wurtzite AlN with Zn on 16.7% of the cation sites and Si on 16.7% of the cation sites ((0001) film at -2% biaxial strain, one quasi-random Al32Zn8Si8N48 cell) was studied in r²SCAN+rVV10, where its effective coordination number of aluminum equals 3.9, its mean bond distance of Al to its bonded neighbours equals 1.863 angstrom, its effective coordination number of zinc equals 3.9, its mean bond distance of Zn to its bonded neighbours equals 1.986 angstrom, its effective coordination number of silicon equals 3.9 and its mean bond distance of Si to its bonded neighbours equals 1.754 angstrom.